Computed values

crystal & symmetry & theory & remark & heat of formation [eV per atom] \\
\hline
Hf$_{3}$ZrN$_{4}$ & Pm$\bar{3}$m, no. 221 & PBEsol & - & -1.89 \\
AgLiCaS$_{2}$ & I$\bar{4}$m2, no. 119 & PW91 & doubtful: it includes the strain energy of another functional's geometry & -0.76 \\